Computed values

With MS2, we obtain for LiO₈ (space group C2) (-0.8% equibiaxial strain in (001)) a density of states within about 0.2 eV of the Fermi energy of 0.276 states/eV per atom. Calculations on Mo2CSi (space group Imm2) with HSE03 (remark: doubtful: the cells may differ in a second way, such as a distortion that only some of them made, so their differences needn't come from the stated change) yield a density of states within about 0.2 eV of the Fermi energy of 0.460 states/eV per atom and an average Fermi velocity of 4.567 10⁵ m/s. With DFT (PBEsol), we obtain for Co4Si (space group I4/m) (-0.5% uniaxial strain along [001]) a density of states within about 0.2 eV of the Fermi energy of 1.307 states/eV per atom, a near-EF spin polarization of -44.57 %, a maximum atom-resolved spin moment of 1.081 μB, an E(ε) − E(0) of 0.135 meV/atom and a uniaxial stress (+ tensile, − compressive) of -0.965 GPa. Calculations on 2H-TaS2 (space group P63/mmc) (+3% uniaxial strain along [11-20]) with rVV10 yield a density of states within about 0.2 eV of the Fermi energy of 0.840 states/eV per atom, an E(ε) − E(0) of 8.331 meV/atom and a uniaxial stress (+ tensile, − compressive) of 4.426 GPa. Calculations on Ni₂Se (space group Cmcm) with r2SCAN meta-GGA yield a density of states within about 0.2 eV of the Fermi energy of 1.042 states/eV per atom. With r2SCAN meta-GGA, we obtain for V₂W₂CN (space group I4̄m2) a density of states within about 0.2 eV of the Fermi energy of 0.441 states/eV per atom, a direction-averaged Drude plasma frequency of 4.423 eV, an ωp (basal plane) of 4.519 eV, a Drude ħω_p (c-axis component) of 4.226 eV, a (ρλ)_avg over directions of 11.46 10⁻¹⁶ Ω m² and a ρλ figure of merit for basal-plane transport of 11.06 10⁻¹⁶ Ω m². Calculations on NiSn (space group P6₃/mmc) (at the lattice parameters of AuSn) with optB86b-vdW yield a density of states within about 0.2 eV of the Fermi energy of 0.840 states/eV per atom, an average Fermi velocity of 4.940 10⁵ m/s and a maximum atom-resolved spin moment of 0.000 μB. With HSEsol, we obtain for MnLi₅ (space group Cmmm) (remark: not the ground state; doubtful: it relaxed to a cell whose proportions differ from the given one's by over 8%) a density of states within about 0.2 eV of the Fermi energy of 0.406 states/eV per atom, a near-EF spin polarization of -13.62 % and a maximum atom-resolved spin moment of 4.824 μB.